Computed values

Within DFT-r2SCAN, RbTiBr3 [P6_3/mmc] (remark: doubtful: the k-mesh, or the interpolation on it, may be too coarse) is found to have a net spin moment of 0.28 μB/atom. Ta [Cccm] was studied in DFT-HSE06, where its theoretical VBM–CBM gap equals 0.00 eV. In experiments on Ta (Im-3m), the band gap is 0 eV (a metal, no gap). Ca3Cd2Ge4 [C2/m] (using the Ca3In2Ge4 cell parameters) was studied in DFT-PBEsol, where its theoretical VBM–CBM gap equals 0.00 eV. Within MACE-MPA-0 (machine-learned potential), BaCaTi2O6 [Cm] is found to have an enthalpy of formation of -3.24 eV atom⁻¹. Y4GeBiSe2 [Imma] (pressurized to 1 GPa) was studied in PET-OMat-S (machine-learned potential), where its atomic volume equals 26.2 Å³/atom. Within DFT-r2SCAN, Sc4Bi3Se [Pm-3m] (Immm-ordered, unlike-pair fraction 50%) is found to have a DOS within ~0.4 eV of EF of 0.393 states/eV per atom and an energy relative to the Cmmm ordering of 12.89 meV atom⁻¹. Zr2MnIr2NiAl2 [P-4m2] was studied in DFT-HSE06, where its enthalpy of formation equals -0.67 eV atom⁻¹. Within MVS, SrCaB4C4 [P4/mcc] is found to have an average electron effective mass of 0.75 mₑ.